Relaxed structures from a DFT study of the aqueous cleavage of the Si-O bond of Si(OSiH3)3-OH (a cluster model of SiO2) by HF with H3PO4; 3 further explicit waters, its parts already together

They can include metastable forms and fragments. Learned potentials proposed many of the starting structures.

An intermediate (1 F, 20 H, 11 O, 1 P and 4 Si atoms, singlet), relaxed in B3LYP-D4 in a continuum of water:
37
pbc="F F F"
Si 3.123 1.729 -0.284
O 1.909 0.682 0.158
Si 0.454 0.985 0.932
O 0.052 -0.734 0.98
Si 0.366 -1.755 2.254
O 0.418 1.039 2.589
Si 0.742 2.154 3.758
O -0.893 1.23 -0.081
F 0.752 2.696 0.872
O -1.064 -1.874 -0.927
P -0.702 -1.441 -2.362
O -0.546 0.11 -2.398
O -1.796 -1.9 -3.334
O 0.611 -2.09 -2.851
O -3.533 0.179 -0.298
O -3.999 -0.901 -2.737
O 2.369 -1.8 -1.053
H 2.662 2.69 -1.312
H 4.188 0.876 -0.864
H 3.662 2.452 0.89
H 0.202 -3.126 1.712
H 1.752 -1.591 2.747
H -0.594 -1.571 3.366
H -0.23 3.273 3.713
H 2.118 2.687 3.623
H 0.616 1.455 5.059
H -1.051 2.169 -0.267
H -4.25 -0.182 -3.338
H -0.589 -1.378 -0.123
H -0.729 0.597 -1.528
H -3.671 -0.515 0.364
H -2.606 0.472 -0.164
H 1.392 -1.984 -2.165
H -3.844 -0.472 -1.848
H -2.757 -1.481 -3.13
H 2.18 -0.951 -0.584
H 3.283 -1.728 -1.369
